1. AgSrTe₃V (space group P2₁/m, no. 11), (0 1 0) slab, 8.4 Å film: optPBE-vdW ionization potential 4.33 eV
2. SbSc₅Sn₂ (space group I4/mcm, no. 140), neutral vacant Sc site (11-fold site), 32-atom cell: r2SCAN meta-GGA mean outward shift of the defect site's first shell of neighbours -0.040 Å, largest shift of a host atom 0.261 Å
3. Cd₃HgSeTe₃ (space group P1, no. 1), substitutional Ag on the Cd site (site 3 of 3), 1 in 12: HSE06 hybrid DFT calculated widest gap near the Fermi level 0.667 eV, calculated gap between filled and empty levels 0.000 eV
4. F₄NaV (space group P2₁/c, no. 14), (0 0 1) slab, 7.3 Å film: HSE06 hybrid DFT electron affinity 3.08 eV
5. Ag₃Se₄V (space group P-43m, no. 215): HSE06 hybrid DFT calculated widest gap near the Fermi level 1.561 eV, calculated gap between filled and empty levels 1.561 eV
6. CaTiN2 (space group Pmmn): optB88-vdW calculated smallest direct gap 0.824 eV
7. AuCuO₂ (space group P6₃/mmc, no. 194): GGA-PBEsol density of states within about 0.2 eV of the Fermi level 0.812 states/eV per atom, spin polarisation near the Fermi level 5.78 %, largest spin moment on one atom 0.457 μB
8. Ruddlesden-Popper Fe₂O₆Sr₃, substitutional Mn on the Fe site, 1 in 8: r2SCAN meta-GGA (remark: not the ground state) density of states within about 0.4 eV of the Fermi level 0.120 states/eV per atom, spin polarisation near the Fermi level -60.80 %, net spin moment of the cell 38.24 μB, largest spin moment on one atom 3.830 μB
9. Si₅Sn₂ (space group C2/m, no. 12), neutral vacant Sn site (next to 3 Si and 1 Sn), 42-atom cell, Sn-rich: MACE-MPA-0 (machine-learned potential) formation energy 1.80 eV
10. NbPtS₄ (space group P-3m1, no. 164), substitutional Sb on the S site (next to 3 Nb), 1 in 16: DFT-LDA density of states within about 0.4 eV of the Fermi level 0.346 states/eV per atom
11. Ag₃MgZn₃ (space group P6₃/m, no. 176): PET-MAD-S 1.6 (machine-learned potential) lowest optical phonon at the zone centre (negative if imaginary) 64.85 cm⁻¹
12. hexagonal B₂Hf, (10-11) slab, 6.4 Å film: GGA-PBEsol surface energy 3.27 J/m2
13. CLaSi₂V₂ (space group P4/mmm, no. 123), substitutional Ge on the Si site, 1 in 8: OFR2 (remark: doubtful: it includes the strain energy of another functional's geometry) substitution energy 0.05 eV
14. AlPt₅ (space group P4/mmm, no. 123), (1 1 0) slab, 7.9 Å film: mBEEF work function 5.51 eV
15. BiSb₅Sr₈ (space group I-4, no. 82), neutral Sb-on-Sr antisite defect (site 1 of 2), 28-atom cell: GGA-PBEsol density of states within about 0.4 eV of the Fermi level 0.574 states/eV per atom
16. ZrRuFeSn (space group F-43m), (110) surface, 6.7 Å film: r2SCAN meta-GGA work function 4.19 eV
17. AlB2-type B₂Zr (space group P6/mmm, no. 191), (10-11) slab, 8.6 Å film: GGA-PBEsol calculated band gap 0.00 eV
18. N₄Y₃Zr₂ (space group P-3m1, no. 164), neutral vacant N site (site 2 of 2), 36-atom cell: HISS density of states within about 0.4 eV of the Fermi level 0.307 states/eV per atom
19. Ge₃I₅La₆ (space group P-1, no. 2), substitutional Cl on the I site (site 2 of 3), 1 in 10: rev-vdW-DF2 (remark: doubtful: it includes the strain energy of another functional's geometry) substitution energy -0.67 eV
20. C₆NbTa₃Ti₂ (space group P3m1, no. 156): OFR2 density of states within about 0.4 eV of the Fermi level 0.323 states/eV per atom
21. Cu₂NiTi, (001) slab, about 10 Å thick ({001} on the underlying tetragonal axes), with Ag for the outermost Cu: SOGGA work function 4.31 eV
22. CdHg₄Se₃Te₂ (space group Cm, no. 8), neutral vacant Te site (next to 2 Cd and 2 Hg), 30-atom cell, from the pure elements: BLYP formation energy 1.64 eV
23. RuFeRhGa (space group F-43m): SevenNet-0 (machine-learned potential) volume 13.7 Å³/atom
24. fct FePt, substitutional Ga on the Fe site, 1 in 16: GGA-PBEsol density of states within about 0.4 eV of the Fermi level 0.748 states/eV per atom, spin polarisation near the Fermi level -35.51 %, largest spin moment on one atom 2.960 μB
25. Hf4Ni3Au (space group Pm): GGA-PBEsol density of states within about 0.4 eV of the Fermi level 0.731 states/eV per atom
26. Cd₆S₄SeTe (space group R3, no. 146), neutral vacant Cd site (next to 4 S), 24-atom cell, from the pure elements: HSE06 hybrid DFT (remark: doubtful: it includes the strain energy of another functional's geometry) formation energy 4.89 eV
27. K₂N₆NiO₁₂Pb (space group Fm-3, no. 202): r2SCAN+rVV10 largest spin moment on one atom 1.508 μB
28. Ga₂Mn₂Se₅ (space group P-3m1, no. 164), isolated sheet, 2 layers: r2SCAN+rVV10 (remark: not the ground state) mean distance to the nearest neighbour 2.471 Å, height between the outermost atoms 28.81 Å, mean spacing of the layers 16.05 Å
29. BiGaSe₃ (space group P2₁/m, no. 11), (0 1 0) slab, 11.7 Å film: HSE06 hybrid DFT (remark: doubtful: the cells may differ in a second way, such as a distortion that only some of them made, so their differences needn't come from the stated change) ionization potential 5.87 eV
30. CuLaZr (space group Cmcm, no. 63), (0 0 1) slab, 4.9 Å film: GGA-PBEsol surface energy 1.23 J/m2
31. BiMgPt₆ (space group P4/mmm, no. 123), neutral Bi-on-Pt antisite defect (next to 4 Bi and 8 Pt), 32-atom cell: r2SCAN+D3(BJ) density of states within about 0.4 eV of the Fermi level 0.561 states/eV per atom
32. AgIn₂NaTe₄ (space group I-4, no. 82), neutral Na-on-Ag antisite defect, 32-atom cell, from the pure elements: r2SCAN meta-GGA formation energy -1.48 eV